Simulation summary

When a germanium-on-nitrogen substitution in β-silicon nitride (charge +2, spin 1/2, on the N site with 3 Si at a mean 1.73 Å, about C1 symmetry, nucleus: Si with 3 N at 1.70 to 1.71 Å and 1 Ge at 2.23 Å, 2.23 Å from the atom with the most spin) is calculated with DD-PBE0 on HSE06 geometries (remark: this charge is never the stable one), the Voronoi atomic spin population ρ is 0.030 electrons.
When the titanium–vacancy complex (Ti(Si)–V(C)) in 4H-silicon carbide (4H polytype, charge +1, spin 1/2, on the hexagonal site of C and the quasi-cubic site of Si, about Cs symmetry, nucleus: Si with 4 C at 1.89 to 1.91 Å, 3.37 Å from the atom with the most spin) is calculated with PBEsol on HSE06 geometries, the Voronoi atomic spin population ρ is 0.004 electrons.